## monoclinic bismuth iron molybdate, temperature: 600
r2SCAN+U results
remark: without scattering by spins
lattice thermal conductivity along the most conductive direction at 600 K (BTE, r2SCAN+U): 1.32 W m-1 K-1
average κL at 600 K without isotope scattering (r2SCAN+U, phonon BTE): 1.11 W m-1 K-1
r2SCAN+U phonon thermal conductivity in the a direction at 600 K from Boltzmann transport theory: 1.14 W m-1 K-1
κ_lat,b (600 K, BTE, r²SCAN+U): 0.93 W m-1 K-1
c-axis lattice thermal conductivity at 600 K from the Boltzmann transport equation with r2SCAN+U: 1.31 W m-1 K-1